DFT results

Calculations on the (11-20) surface of Li6NCl3 [P-3m1] (7.2 Å film) with HSE12 yield an electron affinity χ of 1.39 eV.
With DFT-r2SCAN, we obtain for Al-site Pb (PbAl) in AlCuNi2 [I4/mmm, No. 139] (1 in every 8 substituted) a D(E) averaged from about 0.4 eV below to about 0.4 eV above E_F of 0.390 states/eV per atom.